We ran PBEsol+SOC on the (010) surface plane of orthorhombic VTiO₄ in Imm2 (5.6 Å film) and found that its vacuum work function is 4.68 eV.
We ran DFT (PBEsol) on trigonal ordered Hg₀.₂₅Zn₀.₇₅S₀.₇₅Se₀.₂₅ in P3m1 and found that its bulk modulus B is 69 GPa.
When W_Ge in thortveitite-type Sc₂Ge₂O₇ (1 in 6) is calculated with MS0, the M_tot per cell is 2 μB and the maximum site-projected spin moment is 1.386 μB.
We ran HSE06 hybrid DFT on tetragonal Ga₄MoVZr in I4̄m2 and found that its transverse wave speed c_T in a polycrystalline solid is 3.498 km s⁻¹ and its θ_D^el is 462.3 K.
We ran DFT-LDA on Agᵢ× in triclinic AlAg₇ in P1̄ (24-atom cell) and found that its mean density of states in a window of roughly ±0.4 eV centred on E_F is 0.260 states/eV per atom.
When WO3 in Pm-3m is calculated with HSE06 hybrid DFT, the theoretical width of the largest electronic gap close to E_F is 1.636 eV and the theoretical ε(lowest unoccupied) − ε(highest occupied) is 1.636 eV. When WO3 (P21/c) is measured, the band gap is 2.7 eV (indirect).
When Si_N (next to 3 In and 3 Sc) in monoclinic ordered Sc₀.₅In₀.₅N in C2/c (1 in 16) is calculated with HSE06 hybrid DFT (remark: doubtful), the M_tot per cell is 0.500 μB and the maximum site-projected spin moment is 0.136 μB.
When a nanosheet of monoclinic SnTi₂NbS₈ in C2 (1 layer) is calculated with HSE06+D3(BJ) (remark: doubtful: it includes the strain energy of another functional's geometry), the ΔE_f is -1.04 eV per atom.
We ran DFT-LDA on Cd substituting for Al in AlBNP in R3m (1 in 13) and found that its theoretical width of the largest electronic gap close to E_F is 0.781 eV and its theoretical ε(lowest unoccupied) − ε(highest occupied) is 0.000 eV.
When the (001) surface plane of orthorhombic GaIrY in Pnma (11.5 Å film) is calculated with r2SCAN meta-GGA, the mean density of states in a window of roughly ±0.2 eV centred on E_F is 0.631 states/eV per atom.
We ran HSE06 hybrid DFT on orthorhombic CsCNSe in Pnma and found that its ΔE_f is -0.40 eV per atom.
We ran GAM on the (010) surface plane of monoclinic AuYSrSe₃ in P2₁/m (4.1 Å film) (remark: doubtful: it includes the strain energy of another functional's geometry) and found that its surface formation energy is 0.35 J/m².
We ran r2SCAN meta-GGA on Zn_Pd in orthorhombic AuPdRhZr in Pmmm (1 in 8) and found that its cell parameter a is 3.870 angstrom, its length of lattice vector b is 3.987 angstrom, its c-axis length is 4.232 angstrom, its average bond length at the dopant site (12 nearest neighbors) is 2.848 angstrom and its volumetric strain based on volume per atom is 0.291 %.
We ran HSE06 hybrid DFT on lisiguangite (BiPtCuS₃) and found that its ΔE_f is -0.47 eV per atom.
We ran r2SCAN meta-GGA on V_Ga× (site 1 of 3) in tetragonal AlGa₂N₃ in P4̄m2 (48-atom cell) (remark: doubtful: the cell, or its vacuum, may be too small for this result) and found that its average nearest-neighbor outward relaxation at the defect site is 0.481 angstrom and its maximum host-atom displacement Δr_max is 0.810 angstrom.
When As_Te in monoclinic ordered AgInS₁.₅Te₀.₅ in C2 (20% As) is calculated with BEEF-vdW, the M_tot per cell is 0.989 μB and the maximum site-projected spin moment is 0.234 μB.
When trigonal InAlSrGe₂O₈ in P3 is calculated with DFT (PBEsol) (remark: doubtful), the hole eff. mass (directional harmonic avg.) is 6.269 m_e.
When Cu substituting for Ga (4-fold site) in β-Ga2O3 in C2/m (1 in 12) is calculated with HSE06 hybrid DFT, the theoretical width of the largest electronic gap close to E_F is 1.779 eV, the theoretical ε(lowest unoccupied) − ε(highest occupied) is 1.779 eV, the M_tot per cell is 2 μB and the maximum site-projected spin moment is 1.050 μB. In the lab, undoped Ga2O3 (β, C2/m) shows a band gap of 4.85 eV (approximate).
When the (001) surface of Rb in I4/mmm (21.3 Å film) is calculated with r2SCAN meta-GGA, the avg. NN distance r_NN is 4.978 angstrom, the height difference between the highest and lowest nuclei in the film is 19.49 angstrom and the closest atom–atom distance is 4.962 angstrom.
When CsKC2N10O4 in P1 is calculated with DFT (PBEsol), the KCN₅O₂–CsCN₅O₂ mixing energy (Cc endmembers as reference) is 2.376 meV/atom.
We ran r2SCAN meta-GGA on Moᵢ× in rhombohedral ordered W₀.₅Mo₀.₅S₁.₅Te₀.₅ in R3m (24-atom cell, from the pure elements) (remark: doubtful: it includes the strain energy of another functional's geometry) and found that its defect formation energy is 3.47 eV.
We ran r2SCAN+rVV10 on Ta_Nb in tetragonal Al₂Co₄NbTi in P4̄m2 (1 in 4) and found that its substitution energy E_sub is -0.14 eV.
We ran r2SCAN meta-GGA on a vanadium-for-Mo substitution in hexagonal AlMoTiN in P6₃mc (1 in 8) and found that its substitution energy E_sub is -1.25 eV.
We ran DFT (PBEsol) on TbRu2P2 in I4/mmm and found that its mean density of states in a window of roughly ±0.2 eV centred on E_F is 1.332 states/eV per atom, its spin polarization ratio near the Fermi energy is -70.91 % and its maximum site-projected spin moment is 5.847 μB.